First-principles data

Calculations on the F–vacancy complex (F_O–Va_O) in low quartz (SiO2) (spin-polarized, total moment 1 μB at charge state 0 and 0 μB at charge state -1, not the lowest-energy structure but a metastable one at charge state -1) with HISS (remark: such values missed their lab check) yield a Franck–Condon energy EFC in final charge state 0, from the ground-state geometry of initial charge state -1 of 1.48 eV, a Huang–Rhys S of the final charge state 0 after a vertical transition at the geometry of charge state -1 of 35, an effective harmonic phonon energy of the q = 0 potential energy curve in the 0/-1 configuration coordinate diagram of 36 meV, a Franck–Condon energy EFC in final charge state -1, from the ground-state geometry of initial charge state 0 of 1.47 eV, a Huang–Rhys S of the final charge state -1 after a vertical transition at the geometry of charge state 0 of 33 and an effective harmonic phonon energy of the q = -1 potential energy curve in the 0/-1 configuration coordinate diagram of 38 meV. With r2SCAN+rVV10//rev-vdW-DF2, we obtain for the reaction CF4* → CF3* + F* on W(110) (remark: not checked against measurements) a surface reaction energy ΔE, each adsorbate in its own cell of -1.85 eV. With TASK on r2SCAN geometries, we obtain for GaAlAs2 (P-4m2) with Zn on 6.25% of the Al sites (6.8×10²⁰ cm⁻³) (ordered alloy, periodic array of neutral dopants, at the undoped r2SCAN lattice, no spin-orbit coupling) (remark: not checked against measurements) a calculated bandgap of the undoped material of 1.996 eV. Calculations on Y adatom on a free-standing InSe monolayer containing a single top-layer Se vacancy (relaxed adsorption geometry, approach from above) with r2SCAN+rVV10 (remark: this method missed its lab check) yield a height relative to the layer mid-plane (negative below) of 3.35 angstrom. With LAK on r2SCAN geometries, we obtain for a Zn atom (neighbours O at 1.90, 2.01 and 2.07 Å; H at 1.68 Å; nearest metal Zn at 2.63 Å; 1.68 Å from the defect) at interstitial H (charge -1; as H on metal; nearest metals Zn at 1.7 Å, Zn at 1.8 Å, Zn at 2.8 Å, Zn at 3.0 Å and In at 3.0 Å) in amorphous In-Ga-Zn oxide (In:Ga:Zn = 1:1:2) (remark: such values missed their lab check; a learned potential made the glass; usually not the lowest form at this charge; the sign means little, as η is near 1) a C_Q(⁶⁷Zn) of 24.9 MHz and an EFG asymmetry parameter η of 0.98. With PBEsol on rescaled r2SCAN geometries, we obtain for an unsupported Ø 1.04 nm nanowire with [110] axial orientation, made of TaC [#225] (24 atoms/cell, cell formula Ta12C12) an electronic density of states at the Fermi energy, N(EF) of 0.531 states/(eV atom). With transition-state theory on r2SCAN+rVV10, we obtain for a single Ga adatom on monolayer MoS2 (remark: this method missed its lab check on barriers; the program warned about an electronic state; may depend on the cell and k-mesh; only a scale, as the barrier is under 3 kT) a rate constant k_hop(400 °C) per path, easiest direction of 3e+11 s⁻¹. Calculations on Ru(acac)3 adsorbed on Ru(10-15) precovered with 1.2 acac per nm² (1.69 nm² cell, acac: acetylacetonate) with rev-vdW-DF2 yield a q_ads (Bader) of -1.27 e, a change in surface work function after adsorption of -0.85 eV and a largest harmonic frequency of the adsorbed species of 3093 cm-1. With DD-PBE0 on HSE06 geometries, we obtain for substitutional vanadium on the Si site in 4H-SiC [#186] (4H polytype, charge 0, spin 1/2, on the quasi-cubic site of Si, about Cs symmetry, nucleus: Si with 4 C at 1.87 to 1.90 Å, 3.13 Å from the atom with the most spin, mean of 4 alike) a site spin magnetisation (Voronoi-cell integration) of 0.008 electrons. Calculations on the SiHCl3* → SiHCl2* + Cl* step on Si-terminated t-MoSi2(112) at a (CH3)3CN precoverage of 2.4 nm⁻² (simulation cell of 1.65 nm² in the surface plane) with harmonic transition-state theory on optB88-vdW//rev-vdW-DF2 (remark: the same calculation in rev-vdW-DF2 missed its lab check on clean surfaces' barriers; the layer rearranges into a higher form than its reference, and a lower one may exist; the barrier may be too low, as DFT didn't follow the whole path) yield a lg(k_rev/s⁻¹) at 300 °C, site-normalised, unit coverages of -8.3. Calculations on substitutional Si on the La site in hexagonal La2O3 [#164] (charge 0, spin 1/2, about Cs symmetry, nucleus: La with 7 O at 2.33 to 2.84 Å, 3.8 Å from the atom with the most spin) with HSE06 (remark: this charge is never the stable one; probably depends on the cell's size) yield a site spin magnetisation (Voronoi-cell integration) of 0.116 electrons, a site-projected net spin of s character (PAW sphere) of 0.002 electrons, a p-projected spin magnetization within the atom's PAW sphere of 0.004 electrons, a d-orbital spin population in the atom's PAW sphere of 0.050 electrons and a f component of the site's PAW-sphere spin magnetisation of 0.008 electrons. With r²SCAN, we obtain for an O atom (bonded to 3 Ga; 3.07 Å from the defect) at an O vacancy holding one H (charge +1; as H on metal; the missing O was bonded to 3 Ga; nearest metals Ga at 1.9 Å, Ga at 1.9 Å, Ga at 2.2 Å, Ga at 3.2 Å and Ga at 3.4 Å) in amorphous Ga2O3 (remark: such values missed their lab check; a learned potential made the glass) a ¹⁷O quadrupole coupling C_Q (eQV_zz/h) of 4.89 MHz and an EFG asymmetry parameter η of 0.43. With RPBE//rev-vdW-DF2, we obtain for the reaction MoH2Cp2(g) + 6 O3(g) → Mo(s) + 8 CO2(g) + 2 CO(g) + 6 H2(g) (remark: this method missed its lab check, putting depositions too far uphill) an E_elec(products) − E_elec(reactants) of -42.91 eV, a reaction free energy at 200 °C with each gas at 1 bar of -49.29 eV, a reaction free energy at 300 °C with each gas at 1 bar of -50.47 eV and a reaction free energy at 400 °C with each gas at 1 bar of -51.66 eV. Calculations on the reaction AlH3F* → AlH2F* + H* on Al-terminated D023-ZrAl3(110) with rev-vdW-DF2 (remark: the saddle is mainly another motion than the bond's breaking) yield an Al-H bond length in the transition state (breaking bond) of 1.91 angstrom, an abs(ν_imag) at the TS, rigid slab of 225 cm-1, a Bader charge on the adsorbate in the transition state (net) of -1.66 e and an E_ZPE(TS) − E_ZPE(IS) of -0.04 eV. With r2SCAN+rVV10, we obtain for cleavage fracture on (0001) planes in ZrS2 [#164] (1T, cut between planes spaced 2.97 Å apart, S on both fracture faces) a tensile stress across the cleavage plane when rigidly opened by 1.05 Å of 1.29 GPa, a tensile stress across the cleavage plane when rigidly opened by 1.4 Å of 1.03 GPa, a tensile stress across the cleavage plane when rigidly opened by 1.9 Å of 0.66 GPa, a tensile stress across the cleavage plane when rigidly opened by 2.6 Å of 0.37 GPa and a tensile stress across the cleavage plane when rigidly opened by 3.6 Å of 0.20 GPa. With HSE06, we obtain for Ge on Y's site in cubic Y2O3 [Ia-3] (charge 0, spin 1/2, on the Y site with 6 O at a mean 2.28 Å, about C3 symmetry) (remark: this charge is never the stable one) an integrated spin density summed over all Ge sites of 0.47 electrons, an integrated spin density summed over all O sites of 0.49 electrons and an integrated spin density summed over all Y sites of 0.04 electrons. Calculations on substitutional C on the P site in Al3GaP4 [#215] (ordered alloy, chemical potentials referenced to the elemental phases) with r2SCAN with HSE06 band edges (remark: not checked against measurements) yield a defect formation energy with EF halfway between the VBM and CBM of 2.26 eV and a lowest-formation-energy charge state at midgap of -1 e. With HSE06, we obtain for K on Ga's site in luzonite Ga3AlAs4 [P-43m] (an ordered alloy) (remark: a charge may not be stable) a FWHM at room temperature of the luminescence from electron capture by a centre of charge -1 of 0.32 eV. Calculations on an O atom (bonded to 4 In; 2.70 Å from the defect) at an O vacancy holding one H (charge -1; as H on metal; the missing O was bonded to 4 In; nearest metals In at 1.7 Å, In at 2.3 Å, In at 2.4 Å, In at 2.7 Å and In at 3.2 Å) in a-InGaO (In:Ga = 3:1) with HSE06 on r2SCAN geometries (remark: such values missed their lab check; a learned potential made the glass; it may ionize in a larger cell; metals trap two of the electrons, and in HSE06 such forms are almost never as stable as charge +1) yield a ¹⁷O quadrupole coupling C_Q (eQV_zz/h) of 3.00 MHz. Calculations on an O atom (bonded to 3 Ga; 3.12 Å from the defect) at interstitial H (charge -1; as a hydroxyl; nearest metals Ga at 2.4 Å, Ga at 2.5 Å, Zn at 2.8 Å, Ga at 2.9 Å and Ga at 3.0 Å) in a-GaZnO (Ga:Zn = 5:1) with HSE06 on r2SCAN geometries (remark: such values missed their lab check; a learned potential made the glass; metals trap two of the electrons; includes a lasting rearrangement of the glass) yield a ¹⁷O quadrupole coupling C_Q (eQV_zz/h) of 6.29 MHz. With r2SCAN+rVV10 on rev-vdW-DF2 geometries, we obtain for an ordered monolayer of the thiol C11H22S (R-SH → RS* + ½ H2, R = undec-10-enyl) on clean aluminum (111) surface (molecules packed at 4.84 per nm², 1 to a cell) (remark: not checked against measurements) a work function of the bare surface of 4.21 eV. With LAK on r2SCAN geometries, we obtain for a Zn atom (bonded to 4 O; 3.23 Å from the defect) at an O vacancy holding one H (charge -1; as H on metal; the missing O was bonded to 1 In and 3 Zn; nearest metals Zn at 1.6 Å, Zn at 1.9 Å, In at 2.1 Å, Zn at 2.5 Å and Zn at 3.1 Å) in a-InZnO (In:Zn = 1:5) (remark: such values missed their lab check; a learned potential made the glass; it may ionize in a larger cell; metals trap two of the electrons, and in HSE06 such forms are almost never as stable as charge +1) a C_Q(⁶⁷Zn) of -16.1 MHz. With B2GP-PLYP-D3(BJ)//ωB97X-D3(BJ), we obtain for the gas-phase dissociative ionization e⁻ + ZrCl3(dmae) → ZrCl2(dmae)⁺ + Cl + 2 e⁻ (dmae: 2-dimethylaminoethoxo) (remark: not checked against measurements) a 0 K thermochemical threshold energy of 10.60 eV. Calculations on the etch step (*N)3SiF + HCl(g) → (*N)2SiClF + *NH (HCl breaking the Si-N back bond) on a-Si3N4 with 4.3 NH2/nm² and 4.3 NH/nm² (Si site, starting coordination 1 F (1.60 Å) + 3 N (1.73, 1.76, 1.78 Å), rupture of the 1.73 Å bond, lateral cell area 1.16 nm²) with RPBE//r2SCAN+rVV10 (remark: r2SCAN+rVV10 missed its lab check on barriers; a higher saddle may lie on the way; a lower path may exist; a proton is already shared or passed in the adsorbed state; its edge-sharing tetrahedra may be unusually reactive; one patch of a glass that a learned potential made; one site of one small amorphous model; the surface is metastable, as it has a lower form) yield an activation energy from the adsorbed state of 1.41 eV. Calculations on the V_N + 2H defect close to the Al2SiO5/GaN(0001) interface (1.5 Å deep in GaN, interface 1, Ga-face (0001) GaN/Al2SiO5) with HSE06 (remark: one site in one model; a metastable level; includes a wider rearrangement of the stack; its depth differs with its charge; this method missed its lab check) yield an ε(+2/+1) − E_VBM, GaN of 1.11 eV. With PBEsol on HSE06 geometries, we obtain for substitutional Hg on the Zr site in monoclinic ZrO2 (-1 charge state, S = 1/2, symmetry close to C1) (remark: this charge is never the stable one) an integrated spin density summed over all Hg sites of 0.20 electrons, an integrated spin density summed over all O sites of 0.80 electrons and an integrated spin density summed over all Zr sites of 0.00 electrons. With r²SCAN, we obtain for an O atom (bonded to 3 Ga; 3.80 Å from the defect) at an O vacancy (charge +2; the missing O was bonded to 1 Ga and 3 Zn; nearest metals Ga at 2.1 Å, Zn at 2.7 Å, Zn at 2.8 Å, Zn at 2.9 Å and Ga at 3.2 Å) in a-GaZnO (Ga:Zn = 1:1) (remark: not checked against measurements; a learned potential made the glass; includes a lasting rearrangement of the glass; without the cell's charged background, about 0.2 eV higher per unit of positive charge; with the core hole its sign may differ) an initial-state chemical shift of the O 1s binding energy from its mean in the defect-free film of 0.73 eV and an initial-state contribution to the O 1s binding energy shift, referenced to the same atom with no defect present of 0.46 eV. Calculations on the system of one N atom and an unsupported 1H-WS2 monolayer with one vacant S site in its upper face (landing site when arriving from above) with r2SCAN+rVV10 yield a highest harmonic wavenumber of the guest with the sheet frozen of 602 cm-1, a 2nd highest harmonic wavenumber of the guest with the sheet frozen of 575 cm-1 and an ω_harm of the guest (3rd highest mode, frozen sheet) of 574 cm-1. With r2SCAN on HSE06 geometries, we obtain for Nb on Hf's site next to Sn on Hf's site in monoclinic HfO2 [P21/c] (charge 0, spin 1/2, about C1 symmetry, nucleus: Nb with 7 O at 1.98 to 2.27 Å, part of the defect and with the most spin) (remark: transition-metal guests' couplings missed their lab check; the orbital term is left out, and may be large; in a test radical the isotropic part was over 25% off the all-electron value) an anisotropic hyperfine constant b of ⁹³Nb (A∥ = a + 2b) of 97.8 MHz. Calculations on Cl elimination from adsorbed SiHCl3 to adsorbed SiHCl2 on Si-terminated RhSi(011) (MnP-type, lattice axes b < a < c) carrying 10.1 F/nm² (simulation cell of 1.58 nm² in the surface plane) with RPBE//rev-vdW-DF2 (remark: the surface itself rearranges; the layer rearranges into a lower form than its reference; the layer has a lower arrangement that the search missed; counts from the reactant's rearranged layer; the top may be too high, as its layer is in a higher form than the reactant's; may include a further rebuilding of the surface; the reactant is unbound in this method, so this means little) yield an ETS − EIS, with the adsorbed reactant as initial state of 2.68 eV. Calculations on a surface Al atom (bonded to 3 N, and to N of the adsorbate; 0.1 Å above the adsorbate-free surface's top heavy atom; one of 3 alike) beside reacted ZrCp(NMe2)3 (split into C9H17N2Zr (on Al and N) and C2H6N (on Al)) on clean AlN(10-10) (0.59 nm⁻² coverage) with r2SCAN ΔSCF on r2SCAN+rVV10 geometries (remark: its lab check passed, but had no case like this; other products may be lower) yield a ΔEB(Al 2p3/2) relative to the substrate line of 0.01 eV, an Al 2p3/2 BE shift from the substrate line (initial-state part only) of -0.04 eV and a core-hole screening contribution to the Al 2p3/2 BE shift relative to the substrate signal of 0.05 eV. Calculations on the Al–W complex (Al_Hf–W_Hf) in ZrHfO4 [#7] (polar orthorhombic phase, Hf and Zr in alternate (001) planes, charge +1, atom: W with 7 O at 1.84 to 2.24 Å, part of the defect) with r2SCAN ΔSCF (remark: such values missed their lab check, which had only other elements) yield a W 4f core-level shift with respect to W_Hf in the +2 charge state of -0.32 eV, an initial-state W 4f binding-energy shift with respect to the W_Hf defect with charge +2 of -0.35 eV and a final-state contribution to the W 4f core-level shift relative to W on the Hf site in charge state +2 of 0.03 eV.